transition state of the gas-phase oxidative addition Ru(PhEt) + H2S → RuH(PhEt)(SH), singlet path; PhEt: ethylbenzene by ωB97X-D3(BJ) (remark: spin-contaminated) => S-H distance (breaking bond) 1.38 Å, S-H Mayer bond order (breaking bond) 0.86, Ru-S distance (forming bond) 2.40 Å, Ru-S Mayer bond order (forming bond) 0.58, Ru-H distance (forming bond) 2.22 Å, Ru-H Mayer bond order (forming bond) 0.12